Calculated properties

With r2SCAN, we obtain for an As substitutional on P in Ba8Pd3P (space group #166) (1 in 4) a unit-cell edge length a of 9.330 Å, a unit-cell parameter c of 22.96 Å, a doped-site bond distance d_avg, averaged over the 6 nearest neighbours of 3.216 Å and a ΔV/V (per-atom volumes) of 0.350 %.